- Cs2Rb2AuIBr2 (Cmmm): r2SCAN+D3(BJ) (remark: doubtful) hole mass (harmonic mean over directions) 1.618 m_e
- tetragonal ZnPtIrTa (I-4m2): HSEsol volume 14.6 Å³/atom
- Sc3GeSe2 (Immm): optB88-vdW volume 20.8 Å³/atom
- cubic Mg4SSe3 (Pm-3m), -0.5% uniaxial deformation along [001]: vdW-DF2 energy relative to the unstrained cell 0.142 meV/atom, uniaxial stress, positive in tension -0.419 GPa
- CaLaMg4As4 (C2/m): GGA-PBEsol density of states within about 0.4 eV of the Fermi level 0.266 states/eV per atom, energy of mixing from CaMg2As2 and LaMg2As2 in the P-3m1 structure 13.76 meV/atom
- cubic Nb2PbBaO6 (Fm-3m), pressure: 7.5 GPa: HSE volume 12.9 Å³/atom
- trigonal WTiSi2C4 (P3m1): SG4 density of states within about 0.2 eV of the Fermi level 0.389 states/eV per atom
- tetragonal Zn2LaMg2 (I4/mmm), (110)-plane biaxial strain: -3%, cell clamped out of plane: vdW-DF2 (remark: doubtful: the differences between the cells may be largely numerical noise or rounding; without LO-TO splitting) highest zone-center phonon 301 cm-1
- rhombohedral Co3VTa2 (R-3m): r²SCAN density of states within about 0.4 eV of the Fermi level 1.000 states/eV per atom, highest zone-centre vibration of the computed cell 339.5 cm⁻¹
- BaPtZn2Si (I4mm): GGA-PBEsol lowest optical phonon at the zone centre (negative if imaginary) 78.50 cm⁻¹
- rhombohedral Al2Ga3P2Sb3 (R3m), (0001) in-plane biaxial strain of +0.5%: r²SCAN volume 25.5 Å³/atom
- trigonal Al2AgAu2Mg (P-3m1): HSE calculated band gap 0.00 eV
- tetragonal InNb5 (P4/mmm), (001)-plane biaxial strain: +3.6%, cell clamped out of plane: TM density of states within about 0.2 eV of the Fermi level 0.824 states/eV per atom, energy relative to the unstrained cell 48.59 meV/atom, mean in-plane stress, positive in tension 11.65 GPa
- monoclinic Na2CaSiSTe3 (Cm): GGA-PBEsol electron effective mass 0.47 m_e
- rhombohedral NbBSe (R-3m): r2SCAN+D3(BJ) (remark: without LO-TO splitting) highest zone-center phonon 667 cm-1
- tetragonal CuFr5O2Te (P4/mmm), (110) in-plane biaxial strain of -1%: PET-MAD-S 1.6 (machine-learned potential) lowest optical phonon at the zone centre (negative if imaginary) 15.89 cm⁻¹
- TaTi3C4 (Cmmm): DFT-LDA volume 10.0 Å³/atom
- trigonal PtHf2S5Se (P3m1), +1% uniaxial deformation along [1-100]: r2SCAN+D3(BJ) volume 21.6 Å³/atom
- tetragonal NiPdFe (I4mm): EAM (force field) elastic constant C44 87.64 GPa, Poisson's ratio (Hill average) 0.375, longitudinal speed of sound in a polycrystal 4.567 km/s, transverse speed of sound in a polycrystal 2.042 km/s, elastic Debye temperature 294.8 K
- tetragonal Ni2YbSi2 (I4/mmm): r²SCAN lowest optical phonon at the zone centre (negative if imaginary) 131.0 cm⁻¹
- GaAlB3N5 (R3m): PET-MAD-S 1.6 (machine-learned potential) elastic constant C44 138.2 GPa, Poisson's ratio (Hill average) 0.245, Vickers hardness (empirical estimate) 25.83 GPa, longitudinal speed of sound in a polycrystal 10.96 km/s, transverse speed of sound in a polycrystal 6.370 km/s, elastic Debye temperature 1059 K
- rhombohedral Sc2CuO (R3m), (0001) in-plane biaxial strain of -3%: SevenNet-0 (machine-learned potential) energy relative to the unstrained cell 16.98 meV/atom, mean in-plane stress, positive in tension -7.327 GPa
- tetragonal HgSrF4 (P4/mmm): r²SCAN (remark: doubtful: the cell and its end members may not have kept one structure) energy of mixing from SrF2 and HgF2 in the Fm-3m structure 9.779 meV/atom
- KBa2BiO5 (Immm), -1% biaxial strain in the (010) plane: GGA-PBEsol volume 18.3 Å³/atom